DFT results

single Mo adatom on a single pseudomorphic layer of Zn on Cu(100)
functional: r2SCAN+rVV10
remark: this method missed its lab check on metal adatoms; the added element's arrangement is assumed; one such structure, met by chance
adsorption energy vs. the gas-phase atom in the incorporated or restructured geometry: -3.949 eV